amorphous SiO₂ with 4.1 OH per 100 Å² of surface, reaction O-H* + HfCl4 → O-HfCl3* + HCl at a full inhibitor layer of butylphosphonic acid (bound by BuPO3H2 + OH* → PC4H10O3* + H2O; 3.4 per nm²), less one molecule per cell,, simulation cell cross-section 1.45 nm² by r2SCAN+rVV10 (remark: not checked against measurements; one patch of a glass that a learned potential made; the slab has a lower form) => transition-state level, with the zero of energy at the separated reactants -1.01 eV, activation barrier from the adsorbed state 1.30 eV, change in transition-state energy on inhibition, inhibited minus uninhibited, most favourable site on each surface -0.28 eV, ΔE, separated reactants → adsorbed products -1.05 eV, reaction energy between isolated reactants and isolated products -0.95 eV
amorphous Si₃N₄ with 4.3 NH₂ and 4.3 NH per 100 Å² of surface, reaction Mo(CO)6 → Mo(CO)5* + CO at a full inhibitor layer of trichloro(propyl)silane (bound by Si(nPr)Cl3 + H* → SiC3H7Cl2* + HCl; 2.6 per nm²), less one molecule per cell,, simulation cell cross-section 1.16 nm² by optB88-vdW//r2SCAN+rVV10 (remark: not checked against measurements; its edge-sharing tetrahedra may be unusually reactive; one patch of a glass that a learned potential made; the slab has a lower form) => transition-state level, with the zero of energy at the separated reactants 1.21 eV, activation barrier from the adsorbed state 1.88 eV, change in transition-state energy on inhibition, inhibited minus uninhibited, most favourable site on each surface 0.79 eV, ΔE, separated reactants → adsorbed products 0.64 eV, reaction energy between isolated reactants and isolated products 0.83 eV
amorphous Al₂O₃ with 7.2 OH per 100 Å² of surface, reaction O-H* + SiCl4 → O-SiCl3* + HCl, simulation cell cross-section 1.11 nm² by HSE06-D3(BJ)//r2SCAN+rVV10 (remark: r2SCAN+rVV10 missed its lab check on barriers; a higher saddle may lie on the way; one patch of a glass that a learned potential made; other bonds change too; the slab has a lower form) => transition-state level, with the zero of energy at the separated reactants -0.85 eV
clean W(110), reaction HfCp(NMe2)3 → C11H22HfN3* + H* (by C-H scission; HfCp(NMe2)3 = (cyclopentadienyl)tris(dimethylamido)hafnium) at a full inhibitor layer of thiophene (bound by thiophene → C4H4S*; 2.7 per nm²), simulation cell cross-section 1.48 nm² by optB88-vdW//r2SCAN+rVV10 (remark: not checked against measurements) => transition-state level, with the zero of energy at the separated reactants 0.05 eV, activation barrier from the adsorbed state 1.19 eV, change in transition-state energy on inhibition, inhibited minus uninhibited, most favourable site on each surface 2.57 eV
amorphous HfO₂ with 6.7 OH per 100 Å² of surface, reaction MoOF4 → MoOF3* + F*, simulation cell cross-section 1.19 nm² by rev-vdW-DF2//r2SCAN+rVV10 (remark: r2SCAN+rVV10 missed its lab check on barriers; a higher saddle may lie on the way; one patch of a glass that a learned potential made; other bonds change too) => transition-state level, with the zero of energy at the separated reactants -1.17 eV
clean Ru(0001), reaction Ru(EtCp)2 → C14H17Ru* + H* (by C-H scission; Ru(EtCp)2 = bis(ethylcyclopentadienyl)ruthenium) at a full inhibitor layer of HCOOH (bound by HCOOH → CHO2* + ½ H2; 7.6 per nm²), simulation cell cross-section 1.57 nm² by rev-vdW-DF2//r2SCAN+rVV10 (remark: not checked against measurements; from a constrained structure, not a true saddle) => transition-state level, with the zero of energy at the separated reactants 2.69 eV, activation barrier from the adsorbed state 3.45 eV, change in transition-state energy on inhibition, inhibited minus uninhibited, most favourable site on each surface 4.53 eV